Calculated properties

Formula; Space group; System; Theory; Remark; Result; experiment
amorphous SiO2 with 4.1 OH/nm²; -; "reaction Ru(tmm)(CO)3 → Ru(tmm)(CO)2* + CO (Ru(tmm)(CO)3 = tricarbonyl(trimethylenemethane)ruthenium) at a full inhibitor layer of butyltrihydroxysilane (bound by Si(nBu)(OH)3 + H* → SiC4H11O2* + H2O; 2.8 per nm²), in-plane cell area 1.45 nm², pressure of the gas 10 Pa"; transition-state theory on optB88-vdW//r²SCAN+rVV10; "not checked against measurements; from a constrained structure, not a true saddle; one patch of a glass that a learned potential made; the final products' energy is unknown; the slab has a lower form; with estimated vibrations"; "log10 of the net turnover frequency in s⁻¹ at 150 °C, neglecting competing reactions -32.6; log10 of the net turnover frequency in s⁻¹ at 250 °C, neglecting competing reactions -26.7; log10 of the net turnover frequency in s⁻¹ at 350 °C, neglecting competing reactions -22.6"; -
aqueous cleavage of the Si-N bond of SiF3-NHSiH3 (a cluster model of silicon nitride) by NH2OH (by its O); -; plus 3 explicit H2O, etchant conc. 1 M, proceeding associatively; ωB97M-V/SMD//B3LYP-D4; this method missed its lab check; "ΔG of the reactant complex vs. separated reactants (25 °C) 25.2 kJ/mol; Gibbs free energy of the first intermediate (adduct) relative to the separated reactants at 25 °C 16.9 kJ/mol; free energy of the hydrogen-transfer transition state TS2 with respect to the isolated reactants at 25 °C 26.8 kJ/mol; relative free energy at 25 °C of the adduct formed as the second intermediate, with the sum of the isolated reactants set to zero -18.6 kJ/mol; TS3 free energy referenced to the free reactants (Si-O bond making, 25 °C) 15.7 kJ/mol; G_rel of the 3rd intermediate (adduct, T = 25 °C, zero at isolated reactants) 4.6 kJ/mol"; -
CuO(Me-amd)* → CuO* + Me-amd* over Cu(111); -; Me-amd: N,N'-dimethylacetamidinate; RPBE//rev-vdW-DF2; -; intrinsic activation energy of the surface step, from the adsorbed reactant 0.85 eV; -
one adsorbed Cu atom on the bare (110) surface of GaAs; -; -; transition-state theory on r²SCAN+rVV10; "this method missed its lab check on barriers; the adatom is metastable, as it's lower once it enters or rearranges the surface"; "adatom hop rate per path along the second-easiest diffusion direction at 25 °C 0.00041 s⁻¹; adatom hop rate per path along the second-easiest diffusion direction at 100 °C 0.55 s⁻¹; adatom hop rate per path along the second-easiest diffusion direction at 250 °C 2000 s⁻¹; adatom hop rate per path along the second-easiest diffusion direction at 400 °C 190000 s⁻¹"; -
amorphous TiO2 with 4.1 OH per nm²; -; reaction O-H* + Mo(NtBu)2(NMe2)2 → O-Mo(NtBu)2(NMe2)* + HNMe2 (Mo(NtBu)2(NMe2)2 = bis(tert-butylimido)bis(dimethylamido)molybdenum), 1.46 nm² cell, gas at 10 Pa; transition-state theory on r²SCAN+rVV10; "not checked against measurements; one patch of a glass that a learned potential made; with estimated vibrations"; "Arrhenius activation energy of the gaseous product's desorption step, 250 °C 1.60 eV; base-10 logarithm of the Arrhenius A factor for release of the gaseous product from the surface, in s⁻¹, at 250 °C 17.0; lg(k_des/s⁻¹) for gaseous product desorption, T = 250 °C 1.6"; -
hexagonal NbAu2; #191; -; PBEsol + Boltzmann transport; "the same calculation in r2SCAN missed its lab check; the phonons aren't converged; the lattice has imaginary phonons at 295 K in one or more functionals"; "electron mean free path λ along a at 295 K, from the ρλ product and the phonon-limited resistivity 11.7 nm; c-axis electron mean free path at 295 K, ρλ/ρph 9.51 nm; λe along a (current-weighted, T = 295 K) 12.4 nm; current-weighted average electronic mean free path in the c direction at 295 K 10.4 nm"; -
WOF3 surface species on an WSi2(112) slab (tetragonal, Si-terminated); -; -; optB88-vdW//rev-vdW-DF2; "the same calculation in rev-vdW-DF2 missed its lab check; some starts fell apart, so it may be short-lived"; "adsorption energy (negative values indicate binding) -3.38 eV; formation energy taking W(s), HF(g), H2O(g) and H2(g) as the reference states -3.69 eV"; -
hexagonal Ti5Si3; #193; (10-10) surface, outer planes as cut: Ti2/Si2/Si2/Ti2 at depths of 0.0/0.4/1.8/2.1 Å; optB88-vdW//rev-vdW-DF2; not checked against measurements; work function 4.08 eV; Ti5Si3 (P63/mcm): work function 3.71 eV